Q: What does r²SCAN+rVV10 give for a top Zn atom (originally bonded to 3 O) carrying 1 CH3COO (the surface has 1 H on its O atoms) on bare wurtzite ZnO(10-10) (1.34 nm² cell)?
A: The Bader charge of the Zn atom is 1.33 e, the total ligand charge by Bader partitioning is -0.70 e, the displacement of the Zn atom toward the vacuum is 0.40 Å, the shortest bond length between the Zn atom and the surface is 1.90 Å and the number of remaining Zn–surface bonds is 3.

Q: What does r²SCAN+rVV10 give for Zn on Ge's site in cristobalite-like GeSe2 in I-42d?
A: The net atomic charge of Zn from Bader analysis, defect charge state 0 is 0.77 e and the net atomic charge of Zn from Bader analysis, defect charge state -2 is 0.78 e.

Task: estimate the r²SCAN+rVV10 result for Zn(i) in cadmoselite (CdSe) (remark: the guest may have taken a host atom's site).
Answer: net atomic charge of Zn from Bader analysis, defect charge state +2 0.84 e

Task: estimate the DFT-r2SCAN result for Zn(i) in ordered Hf0.5Zr0.5O2 in P21 (chemically ordered alloy).
Answer: net atomic charge of Zn from Bader analysis, defect charge state +2 1.23 e and net atomic charge of Zn from Bader analysis, defect charge state 0 0.45 e

Task: estimate the DFT-r2SCAN result for Zn(Ta) in B-Ta2O5 (remark: this charge state isn't settled).
Answer: net atomic charge of Zn from Bader analysis, defect charge state +3 1.41 e

Q: What does r²SCAN+rVV10 give for a neutral Zn atom on Ga's site in clean GaAs(110) surface (1.35 nm² supercell)?
A: The Bader charge of the Zn atom (in the top atomic layer) is 0.53 e, the Bader charge of the Zn atom (in the second atomic layer) is 0.55 e, the Bader charge of the Zn atom (in the third atomic layer) is 0.56 e, the Bader charge of the Zn atom (in the fourth atomic layer) is 0.57 e and the Bader charge of the Zn atom (in the sixth atomic layer) is 0.58 e.

Q: What does r²SCAN+rVV10 give for a top Zn atom (originally bonded to 4 Cl) carrying 1 HCOO (the surface has 1 Cl fewer) on δ-phase ZnCl2(100) (1.82 nm² supercell)?
A: The Bader charge of the Zn atom is 1.25 e, the total ligand charge by Bader partitioning is -0.69 e, the displacement of the Zn atom toward the vacuum is 0.25 Å, the shortest bond length between the Zn atom and the surface is 2.28 Å and the number of remaining Zn–surface bonds is 3.

Task: estimate the DFT-r2SCAN result for Zn(Y) in cubic Y2O3 (Wyckoff position 24d, coordinated by 6 O at an average distance of 2.28 Å) (remark: this charge state isn't settled).
Answer: net atomic charge of Zn from Bader analysis, defect charge state +3 1.41 e

Task: estimate the DFT-r2SCAN result for Zn incorporated on the B sublattice in cubic BAs in F-43m.
Answer: net atomic charge of Zn from Bader analysis, defect charge state 0 0.41 e and net atomic charge of Zn from Bader analysis, defect charge state -1 0.40 e

Q: What does DFT-r2SCAN give for interstitial Zn in zinc-blende AlP in F-43m (remark: this charge state isn't settled)?
A: The net atomic charge of Zn from Bader analysis, defect charge state +2 is 0.68 e and the net atomic charge of Zn from Bader analysis, defect charge state 0 is -0.17 e.

Task: estimate the DFT-r2SCAN result for interstitial Zn in alpha-Si3N4 in P31c (remark: the guest may have taken a host atom's site).
Answer: net atomic charge of Zn from Bader analysis, defect charge state -3 1.16 e and net atomic charge of Zn from Bader analysis, defect charge state -4 1.05 e

Task: estimate the r²SCAN+rVV10 result for Zn(Ga) in cubic GaSb.
Answer: net atomic charge of Zn from Bader analysis, defect charge state -1 0.30 e

Task: estimate the r²SCAN+rVV10 result for interstitial Zn in 2H-MoSe2 in P63/mmc.
Answer: net atomic charge of Zn from Bader analysis, defect charge state +2 0.92 e, net atomic charge of Zn from Bader analysis, defect charge state +1 0.78 e and net atomic charge of Zn from Bader analysis, defect charge state 0 0.64 e

Task: estimate the DFT-r2SCAN result for Zn(Si) in Hf1 O4 Si1 in I41/amd.
Answer: net atomic charge of Zn from Bader analysis, defect charge state -2 1.33 e

Task: estimate the r²SCAN+rVV10 result for the added Zn atom (originally bonded to 5 F) carrying 2 acac (the surface has 2 F fewer) on ZnF2(110) carrying one additional ZnF2 formula unit (1.65 nm² supercell).
Answer: Bader charge of the Zn atom 1.45 e, total ligand charge by Bader partitioning -1.26 e, displacement of the Zn atom toward the vacuum 0.27 Å, shortest bond length between the Zn atom and the surface 2.04 Å and number of remaining Zn–surface bonds 2

Q: What does DFT-r2SCAN give for Zn on Ge's site in GeSi3 in P-4m2 (an ordered alloy) (remark: this charge state isn't settled; may be far off, from a poor partition)?
A: The net atomic charge of Zn from Bader analysis, defect charge state 0 is 0.04 e.

Q: What does r²SCAN+rVV10 give for Zn(As) in monoclinic As2Te3 (Wyckoff letter i, multiplicity 4, bonded to 6 Te, mean bond length 2.88 Å)?
A: The net atomic charge of Zn from Bader analysis, defect charge state +1 is 0.52 e and the net atomic charge of Zn from Bader analysis, defect charge state -1 is 0.55 e.

Task: estimate the r²SCAN+rVV10 result for a Zn atom occupying a B lattice site in hexagonal BN.
Answer: net atomic charge of Zn from Bader analysis, defect charge state -1 1.15 e

Q: What does r²SCAN+rVV10 give for Zn(i) in zinc blende InSb in F-43m?
A: The net atomic charge of Zn from Bader analysis, defect charge state +2 is 0.37 e.

Q: What does r²SCAN+rVV10 give for the reaction Zn (adatom) + Ga (top layer) → Zn (top layer) + Ga (adatom) (incorporation of an adatom) on clean GaN(10-10) surface (1.32 nm² supercell)?
A: The Bader charge of the Zn atom (as an adatom) is 0.34 e and the Bader charge of the Zn atom (in the top layer) is 1.08 e.